Q: What does detailed balance with unit sticking on optB88-vdW//rev-vdW-DF2 give for SiF$_4$ adsorbed on the Pt (111) facet (remark: the same calculation in rev-vdW-DF2 missed its lab check on binding energies)?
A: The log10(k$_{des}$/s⁻¹) at 200 °C is 12.1, the log10(k$_{des}$/s⁻¹) at 300 °C is 12.5 and the log10(k$_{des}$/s⁻¹) at 400 °C is 12.7.